DFT results

- NbWS [P4/nmm]: r2SCAN magnetic moment 0.0 μB/atom
- BiSr2TlS4 [Cmmm, #65]: r2SCAN+rVV10 magnetic moment 0.0 μB/atom